First-principles data

DD-r2SCAN gives F on O's site next to Ti on Hf's site in monoclinic HfO2 [P21/c] (in its lowest form at each charge) (remark: not checked against measurements) an acceptor ionization energy (0/-) of 5.34 eV, a pressure coefficient of ε(0/-1) − E<sub>V</sub> of 37 meV/GPa and a pressure dependence of the (0/-1) level depth below E<sub>C</sub>, d(E<sub>C</sub> − E<sub>T</sub>)/dP of -29 meV/GPa.

rev-vdW-DF2 predicts that a single germanium solute atom on a substitutional site 3.0 Å below the (10-10) surface of ruthenium (remark: this method missed its lab check on pure metals) has a substitution energy of Ge for Ru relative to bulk Ge and bulk Ru of 0.50 eV and a solute segregation energy (zero at the corresponding site 4.6 Å deep, negative where this site is more stable) of 0.17 eV.

RPBE-D3//r2SCAN+rVV10 predicts that HfCp(NMe2)3 adsorbed on dried amorphous SiO2, with strained, exposed Si and 1.4 free OH per nm² (coverage 0.69 per nm², intact) (remark: the same calculation in r2SCAN+rVV10 missed its lab check; partly dissociated, with a bond stretched by over 18%; one small patch, and a learned potential made the glass; the surface is metastable, as it has a lower form) has an E<sub>slab</sub>+ads − E<sub>slab</sub> − E<sub>ads</sub>,free of -3.04 eV.

LAK on r2SCAN geometries gives an O vacancy (charge +1; the missing O was bonded to 3 In; nearest metals In at 2.1 Å, In at 2.3 Å, In at 2.5 Å, Ga at 3.2 Å and Zn at 3.6 Å) in reduced-density amorphous InGaZnO<sub>4</sub> (ρ = 4.75 g cm⁻³) (remark: not checked against measurements; a learned potential made the glass; it may ionize in a larger cell; this form is never the stable one in HSE06) a square root of the second central moment of the full EPR spectrum due to In, Ga and H hyperfine interactions of 178.5 mT, a residual In, Ga and H hyperfine-induced ESR width without the dominant nucleus (SD of the full spectrum about its centre) of 105.9 mT and a participation ratio P of the spin distribution (~170-atom cell, whole cell = 1) of 0.209.

r2SCAN on r2SCAN+rVV10 geometries gives the reaction Si-O + HF → Si-F + H-O of one molecule with one Si-O bond in amorphous Si4O5N2 (lowest found in a search over such bonds) (remark: the same calculation in r2SCAN+rVV10 missed its lab check on reaction energies; a learned potential made the glass; the attacked bond doesn't fully break) a reaction energy ΔE referenced to the isolated molecule and the bare glass, negative if favorable of -1.43 eV.

r2SCAN meta-GGA predicts that Rh self-diffusion along the coincidence interface of Rh(111) with Ti(0001) (matched at 16:13 surface cells, rotated by 13.9°, Ti strained by 1.6% and 1.6%) (remark: this method missed its lab check; an idealized interface; metastable, as the host can rebuild around the defect) has a Rh vacancy formation energy of 1.37 eV.

TASK on r2SCAN geometries gives the F-43m phase of SiGe with In-for-Si substitution at 6.25% of the Si positions (doping level 1.5×10²¹ cm⁻³) (ordered alloy, periodic array of neutral dopants, at the undoped r2SCAN lattice, no spin-orbit coupling) (remark: the same calculation in HSE06 missed its lab check) a calculated energy gap change due to doping, between the band edges of host character of -0.180 eV.

RPBE-D3(0) on r2SCAN+rVV10 geometries predicts that a single CO molecule on a suspended graphene membrane with a nanopore left by one missing six-membered ring and 6 oxygen atoms replacing the rim carbons (remark: r2SCAN+rVV10 missed its lab check on the few such cases measured; partly strain, at r2SCAN+rVV10's lattice constant) has a permeation TS energy (gas-phase reference) of 0.172 eV and a through-plane migration barrier (physisorbed state → TS) of 0.313 eV.